DFT results

Ga8P7As (#146), biaxially strained by -1% in the (0001) plane; HSE06@PBE; calculated smallest direct gap 0.721 eV